Calculated properties

We ran N12 on Ru<sub>2</sub>PdNiSiGe<sub>3</sub> [No. 1] (P1 ordered phase, 50% dissimilar pairs) (remark: doubtful: it includes the strain energy of another functional's geometry) and found that its formation energy is -0.50 eV per atom.
We ran optB86b-vdW on C18H10F2N2O4 [P-1] (remark: doubtful: it includes the strain energy of another functional's geometry) and found that its formation energy is -0.28 eV per atom.
When InAlPAs [No. 8] is calculated with DFT (PBEsol), the formation energy is -0.34 eV per atom.
We ran DFT (PBEsol) on BaZrPd<sub>2</sub>Sb<sub>2</sub> [No. 164] and found that its formation energy is -0.91 eV per atom.
We ran HSE06 hybrid DFT on Pt<sub>12</sub>AlSi<sub>3</sub> [No. 123] and found that its formation energy is -0.57 eV per atom.
When Sr<sub>3</sub>Bi<sub>2</sub> [No. 164] is calculated with DFT (PBEsol), the formation energy is -0.91 eV per atom.
We ran WC on Mn2FePtPd2 [P4mm] (remark: not the ground state; doubtful: it includes the strain energy of another functional's geometry) and found that its formation energy is -0.08 eV per atom.
We ran DFT-LDA on SrMgIn<sub>2</sub>Ga<sub>2</sub> [No. 164] (remark: doubtful: it includes the strain energy of another functional's geometry) and found that its formation energy is -0.30 eV per atom.
We ran DFT (PBEsol) on NpBi<sub>2</sub> [No. 64] and found that its formation energy is 0.15 eV per atom.
When Ba<sub>2</sub>SrZr<sub>2</sub>TiO<sub>9</sub> [No. 164] is calculated with AM05 (remark: doubtful: it includes the strain energy of another functional's geometry), the formation energy is -3.33 eV per atom.
We ran DFT (PBEsol) on Zr<sub>2</sub>FeAl<sub>3</sub> [No. 194] (remark: not the ground state) and found that its formation energy is -0.48 eV per atom.
When Ga<sub>2</sub>AlP<sub>3</sub> [No. 8] (Cm ordered phase, 39% dissimilar pairs) is calculated with DFT (PBEsol), the formation energy is -0.45 eV per atom.
When TlAlPo<sub>2</sub> [No. 140] is calculated with HSE06 hybrid DFT, the formation energy is -0.40 eV per atom.
When Cr<sub>6</sub>SnP [No. 200] is calculated with RPA@r²SCAN, the formation energy is 0.00 eV per atom.
When ZrNbHg<sub>6</sub> [No. 38] is calculated with DFT (PBEsol), the formation energy is -0.04 eV per atom.
We ran SevenNet-l3i5 (machine-learned potential) on Zn2In2N2SO [Pm] and found that its formation energy is -0.44 eV per atom.